When gaseous BClF2 is calculated with ωB97X-D3(BJ), the μ_tot is 0.26 D.